First-principles data

At the r²SCAN level, orthorhombic CrPt₃As₂ [Ibam] (remark: not the ground state) shows a magnetic moment of 0.47 Bohr magnetons per atom.
According to PBEsol, tetragonal Ta₂MoPd₉ [P4/mmm] (+3.6% biaxial strain in the (001) plane) (remark: doubtful) has a magnetic moment of 0.32 Bohr magnetons per atom.
At the WC level, tetragonal U₂BiN₂ [I4/mmm] (+2.4% biaxial strain in the (001) plane, other dimensions held) shows a magnetic moment of 0.61 Bohr magnetons per atom.
According to GAM, tetragonal Ba₂FeTaO₆ [P4/mmm] (+1.6% biaxial strain in the (001) plane, other dimensions held) (remark: not the ground state) has a magnetic moment of 0.47 Bohr magnetons per atom.
According to r²SCAN, orthorhombic VTe₂ [Pnnm] (on the lattice of MnTe2) has a magnetic moment of 0.00 Bohr magnetons per atom.
According to HSE06, tetragonal FeRh₃Ni₃ [I4mm] (remark: doubtful: the cell isn't fully relaxed) has a magnetic moment of 1.32 Bohr magnetons per atom.
According to r²SCAN, Co4Ga3Pb [P4/mmm] (on the lattice of Co4Ga3Ge) has a magnetic moment of 0.24 Bohr magnetons per atom.
At the r²SCAN level, Ca3Mn2CoRu3As6 [F222] (on the lattice of Ca3Mn2CoRu3P6) (remark: doubtful) shows a magnetic moment of 0.24 Bohr magnetons per atom.